DFT results

compound, symmetry, case, theory, remark, result
CoNi2Cu2, R3m, at 15 GPa, DFT (PBEsol), -, volumetric strain -6.103 %
monoclinic Pb3Zr2SnO9, "Pm, No. 6", -, DFT (PBEsol), doubtful: it relaxed to a cell whose proportions differ from the given one's by over 8%, directionally averaged hole effective mass (harmonic mean) 0.790 m0